crystal  space group  functional  k at 193 nm
Al₂SeSCl₂  #6  PBEsol+D3(BJ)  1.563